When monoclinic C10H10Cd2N4O10 [P2_1/c] is calculated with r2SCAN+rVV10, the hole density of states mass is 17 m_e, the effective density of valence states at 300 K is 1.7e+21 per cm³ and the distance to the next valence band is 0.00 eV.

We ran r2SCAN+rVV10 on NpSe2Cl2 [C2/m] and found that its hole density of states mass is 6.3 m_e, its effective density of valence states at 300 K is 4e+20 per cm³ and its distance to the next valence band of its spin is 0.05 eV.

When MnInCl3 [C2/m] is calculated with r2SCAN+U+rVV10, the hole density of states mass is 5.8 m_e, the effective density of valence states at 300 K is 3.5e+20 per cm³ and the distance to the next valence band of its spin is 0.00 eV.